Computed values

Ge–O scission by HF2⁻(aq) in the Ge(OH)3-OSiH3 cluster representing the oxide of SiGe, no further explicit waters, etchant at 1 mol/L, associative path | ωB97M-V/SMD//B3LYP-D4 (remark: this method missed its lab check; with so few waters the separated reactants lie too high, so the etchant seems too reactive) | electronic energy of the reactant complex relative to the separated reactants: -48.6 kJ/mol | electronic energy of the first transition state relative to the separated reactants (Ge-F forms): -48.2 kJ/mol | electronic energy of the intermediate relative to the separated reactants (adduct): -63.9 kJ/mol | electronic energy of the second transition state relative to the separated reactants (Ge-O breaks and H transfer): -32.3 kJ/mol | electronic energy of the product complex relative to the separated reactants: -85.8 kJ/mol
the aqueous cleavage of the Sn-O bond of Sn(CH3)(OH)2-OSn(OH)2CH3 (a cluster model of a tin-oxo resist) by water, 3 further explicit waters, in pure water, hydrolysis | ωB97M-V/SMD//B3LYP-D4 (remark: this method missed its lab check; includes the metal's uptake of water; the metal may hold too few waters; forms with a further bridge, which can be much lower, were left out) | electronic energy of the reactant complex relative to the separated reactants: -78.6 kJ/mol | electronic energy of the transition state relative to the separated reactants (Sn-O breaks): -57.8 kJ/mol | electronic energy of the product complex relative to the separated reactants: -65.6 kJ/mol
the aqueous cleavage of the Ge-Ge bond of Ge(GeH3)3-GeH3 (a cluster model of germanium) by HF2⁻ with NH4⁺, 3 further explicit waters, etchant at 1 mol/L, its parts already together, direct path with no adduct | ωB97M-V/SMD//B3LYP-D4 (remark: this method missed its lab check) | electronic energy of the reactant complex relative to the separated reactants: -29.2 kJ/mol | electronic energy of the transition state relative to the separated reactants (Ge-F forms, Ge-Ge breaks and H transfer): 112.5 kJ/mol | electronic energy of the product complex relative to the separated reactants: 8.3 kJ/mol
aqueous acid hydrolysis with H3O⁺ of the Zr–O bond of ZrF3–OSi(OH)3 (cluster model of Zr silicate), 3 further explicit waters, etchant at 1 mol/L, hydrolysis | ωB97M-V/SMD//B3LYP-D4 (remark: this method missed its lab check; includes the metal's uptake of water; the metal may hold too few waters; forms with a further bridge, which can be much lower, were left out) | electronic energy of the reactant complex relative to the separated reactants: -120.6 kJ/mol | electronic energy of the transition state relative to the separated reactants (Zr-O breaks): -119.4 kJ/mol | electronic energy of the product complex relative to the separated reactants: -118.6 kJ/mol
aqueous cleavage of the Ge-Ge bond of GeH3-GeH3 (a cluster model of germanium) by HF2⁻ with NH4⁺, 3 further explicit waters, etchant at 1 mol/L, its parts already together, direct path with no adduct | ωB97M-V/SMD//B3LYP-D4 (remark: this method missed its lab check) | electronic energy of the reactant complex relative to the separated reactants: -15.5 kJ/mol | electronic energy of the transition state relative to the separated reactants (Ge-F forms, Ge-Ge breaks and H transfer): 110.4 kJ/mol | electronic energy of the product complex relative to the separated reactants: -18.4 kJ/mol
Sn-O bond cleavage of the Sn(CH3)2(OH)-OSn(OH)2CH3 cluster for a tin-oxo resist, by HF2⁻ anion in aqueous solution, 3 further explicit waters, etchant at 1 mol/L, a path on which the metal first binds the new group | ωB97M-V/SMD//B3LYP-D4 (remark: this method missed its lab check; includes the metal's uptake of water; the metal may hold too few waters; forms with a further bridge, which can be much lower, were left out) | electronic energy of the reactant complex relative to the separated reactants: -81.6 kJ/mol | electronic energy of the first transition state relative to the separated reactants (Sn-F forms and H transfer): -60.9 kJ/mol | electronic energy of the first intermediate relative to the separated reactants (with the bond whole and a new group other than water on the metal): -99.7 kJ/mol | electronic energy of the second intermediate relative to the separated reactants (with the bond whole and a new group other than water on the metal): -118.9 kJ/mol | electronic energy of the third transition state relative to the separated reactants (2 H transfers): -70.7 kJ/mol | electronic energy of the third intermediate relative to the separated reactants (with the bond whole and a new group other than water on the metal): -125.3 kJ/mol
oxidation by aqueous H2O2 of the Si–Si bond in silicon modeled as a Si(SiH3)2(OH)–SiH3 cluster, 4 further explicit waters, etchant at 1 mol/L, multistep oxidation | ωB97M-V/SMD//B3LYP-D4 (remark: this method missed its lab check) | electronic energy of the reactant complex relative to the separated reactants: -31.1 kJ/mol | electronic energy of the first transition state relative to the separated reactants (Si-O forms and H transfer): 20.1 kJ/mol | electronic energy of the intermediate relative to the separated reactants (adduct): 18.3 kJ/mol | electronic energy of the second transition state relative to the separated reactants (Si-O forms, Si-Si breaks, O-O breaks and H transfer): 32.7 kJ/mol | electronic energy of the product complex relative to the separated reactants: -560.6 kJ/mol
Si–N bond-breaking reaction between H2F3⁻ and a cluster mimicking silicon nitride (Si(NH2)2(OH)-N(SiH3)2) under aqueous conditions, 3 further explicit waters, etchant at 1 mol/L, associative path | ωB97M-V/SMD//B3LYP-D4 (remark: this method missed its lab check) | electronic energy of the reactant complex relative to the separated reactants: -76.8 kJ/mol | electronic energy of the first transition state relative to the separated reactants (Si-F forms and H transfer): -52.5 kJ/mol | electronic energy of the first intermediate relative to the separated reactants (adduct): -112.6 kJ/mol | electronic energy of the second transition state relative to the separated reactants (2 H transfers): -90.7 kJ/mol | electronic energy of the second intermediate relative to the separated reactants (adduct): -128.8 kJ/mol | electronic energy of the third intermediate relative to the separated reactants (adduct): -190.2 kJ/mol